Simulation summary

| compound | symmetry | system | theory | remark | ΔE_sub [eV] |
|---|---|---|---|---|---|
| Ba2NiSbO6 | Fm-3m | Sn on the Sb site, 1 out of 4 | DFT (LDA) | doubtful: it includes the strain energy of another functional's geometry | 0.4 |
| Sr3GeO | Imma | Bi on the Ge site, 1 out of 8 | DFT (r2SCAN) | - | -0.5 |
| Na3Ba3SbBi2 | P31m | Rb on the Ba site, 1 out of 9 | MACE-MPA-0 (machine-learned potential) | - | 1.2 |
| V3Mn4Si (vanadium manganese silicide) | R-3m | W on the vanadium site (8-fold site), 1 out of 12 | AM05 | doubtful: it includes the strain energy of another functional's geometry | 0.6 |
| Ge2Sb4Se3Te5 | Cm | As on the Se site (next to 3 Sb), 1 out of 9 | hybrid DFT (HSE06) | doubtful: it includes the strain energy of another functional's geometry | 0.6 |
| ScCu3Ga2 intermetallic | P6_3/mmc | Ti on the Sc site, 1 out of 6 | DFT (r2SCAN) | - | 0.7 |
| ZnSb2 (zinc antimonide) | P4_32_12 | Cd on the Zn site, 1 out of 8 | r2SCAN+D4 | doubtful: it includes the strain energy of another functional's geometry | 0.2 |
| orthorhombic magnesium germanium nitride | Pna2_1 | Be on the Ge site, 1 out of 8 | DFT (r2SCAN) | - | 3.0 |